With DFT-HSE06, we obtain for PtSc$_{12}$Ga$_3$O$_{24}$ (P$\bar{1}$) an E$_f$ of -3.2 eV per atom.
Calculations on ordered Mg$_{0.75}$Hg$_{0.25}$S (P$\bar{4}$3m) with DFT-r2SCAN yield an E$_f$ of -1.3 eV per atom.
With DFT-r2SCAN, we obtain for AlHf$_3$N$_5$ (P$\bar{3}$1m) an E$_f$ of -1.4 eV per atom.
With rev-vdW-DF2, we obtain for Y$_3$C$_4$I$_2$ (C2) an E$_f$ of -0.7 eV per atom.